nickel disilicide (NiSi2) in Fm-3m, no. 225, nickel atoms randomly occupying silicon lattice sites, 12.1 per 100 lattice sites, or 18% of the Si sites by DFT-PBEsol → density of states at the Fermi level 0.40 states/(eV atom)
low-density a-InGaZnO4 (ρ = 5.24 g/cm³), H atom (neighbours Zn at 1.83 Å (which has 4 O), In at 1.90 Å (5 O); nearest O at 2.44 and 2.60 Å) at interstitial H (charge -1; as H on metal; nearest metals Zn at 1.8 Å, In at 1.9 Å, Zn at 2.7 Å, Ga at 2.7 Å and In at 2.8 Å) by LAK on r2SCAN geometries (remark: such values missed their lab check, which had only other elements; a learned potential made the glass; usually not the lowest form at this charge; includes a lasting rearrangement of the glass; the sign means little, as η is near 1) → ²H NMR quadrupolar coupling parameter C_Q -0.029 MHz, electric field gradient asymmetry parameter 0.97
a-InGaO (In:Ga = 1:1), O atom (bonded to 2 In and 1 Ga; 2.85 Å from the defect) at an O vacancy (charge +2; the missing O was bonded to 2 In and 1 Ga; nearest metals In at 2.1 Å, In at 2.7 Å, Ga at 3.0 Å, Ga at 3.1 Å and Ga at 3.2 Å) by HSE06 on r2SCAN geometries (remark: such values missed their lab check; a learned potential made the glass; includes a lasting rearrangement of the glass) → ¹⁷O quadrupole coupling constant (C_Q) 6.16 MHz
hydroxylated rutile SnO2(110), with 4.7 terminal OH and 4.7 bridging OH per nm², after adsorbing 6.2 HCl per nm², 1.29 nm² cell by r2SCAN+rVV10 (remark: from a provisional projection; sensitive to the slab's thickness) → average H–O ICOHP of added H bonded to 1 O -8.13 eV, mean H-O bond order (ICOBI) for added H bonded to 1 O 0.66
clean (0001) facet of Ru, HfI4 adsorbed on a full inhibitor layer of trimethoxy(propyl)silane (bound by Si(nPr)(OMe)3 → SiC6H15O3* + ½ H2; 1.9 per nm²), 1.57 nm² cell by transition-state theory on r2SCAN+rVV10 (remark: not checked against measurements; with estimated vibrations) → Arrhenius activation energy of molecular desorption at 250 °C 0.57 eV, log₁₀ of the Arrhenius prefactor for desorption of the intact molecule, in s⁻¹, at 250 °C 17.8, lg(k_des/s⁻¹), molecular desorption, T = 150 °C 11.0, lg(k_des/s⁻¹), molecular desorption, T = 250 °C 12.3
dissociative electron capture by gaseous TaCl4Br to give TaCl3Br + Cl⁻ by PBE0-D3(BJ)//ωB97X-D3(BJ) (remark: not checked against measurements) → reaction threshold energy from thermochemistry at 0 K 0.09 eV
clean monoclinic ZrO2(-111) slab, surface Zr atom (bonded to 6 O, and to S of the adsorbate; 1.3 Å below the adsorbate-free surface's top heavy atom) beside reacted H2S (split into SH (on Zr) and H (on O)), coverage 0.75 per nm² by HSE06 ΔSCF on r2SCAN+rVV10 geometries (remark: its lab check passed, but had no case like this; other products may be lower; less sure for a transition metal in a compound) → XPS chemical shift of Zr 3d5/2 from the substrate component -0.19 eV
an isolated pair of neutral Ge and La atoms, lowest electronic state found by scalar-relativistic r2SCAN → E_HOMO at R = 1.3 Å -2.53 eV, E_HOMO at R = 1.4 Å -2.67 eV, E_HOMO at R = 1.5 Å -2.83 eV, E_HOMO at R = 1.6 Å -2.96 eV, E_HOMO at R = 1.8 Å -2.93 eV, E_HOMO at R = 2 Å -3.10 eV
otherwise H-covered Si(001)-2×1, reaction PH2* + H* → PH* + H2(g) (elimination from an adsorbed fragment; the group's H leaves with the other site's H, and its P atom bonds to that site) at neighbouring atoms of two dimers in one row (Ge-PH2 and Ge-H), 2.36 nm² cell by HSE06-D3(BJ)//r2SCAN+rVV10 with a ωB97M-V cluster correction (remark: not checked against measurements) → reaction energy to the separated products 1.54 eV, energy of reaction to the adsorbed products (desorption not included) 1.47 eV, desorption energy of the volatile product 0.07 eV
4H-SiC in P63mc, Cu on Si's site, in its lowest form at each charge by DFT-r2SCAN (remark: not checked against measurements) → double acceptor level (-/2-) above E_v 1.71 eV, pressure coefficient of ε(-1/-2) − E_V 5 meV/GPa, pressure dependence of the (-1/-2) level depth below E_C, d(E_C − E_T)/dP -3 meV/GPa
dehydrated amorphous SiO2 surface exposing strained silicon atoms and bearing 1.4 free OH groups per square nanometer, C atom (in C6H10; bonded to 2 C, and to O of the surface) of reacted 3-hexyne (inserted into a surface Si-O bond), coverage 0.69 per nm² by r2SCAN ΔSCF on r2SCAN+rVV10 geometries (remark: not checked against measurements; one small patch, and a learned potential made the glass; the surface is metastable, as it has a lower form; other products may be lower) → core-level C 1s binding-energy shift (relative to C bonded to 2 C in gaseous hexyne) 2.11 eV, initial-state part of the C 1s shift (relative to C bonded to 2 C in gaseous hexyne) 3.20 eV, final-state (screening) part of the C 1s shift (relative to C bonded to 2 C in gaseous hexyne) -1.09 eV
the gas-phase reaction Al(CH3)Br2 → AlBr + CH3Br by transition-state theory on CCSD(T)//PBE0-D3(BJ) with Lindemann falloff (remark: the same calculation in ωB97M-V missed its lab check on main-group rates) → log10(k/s⁻¹) at 300 °C and 100 Pa N2 -24.1